{"compound": "TmMoO4F", "space_group": "P21/c", "method": "r2SCAN", "nearest neighbours (Mo–O) [Å]": 1.73, "nearest neighbours (Tm–F) [Å]": 2.18}